DFT results

La3PbC (space group Pm-3m) by PBEsol, at 300 K with vibrations → volume at 300 K with vibrations by PBEsol 27.75 Å³ per atom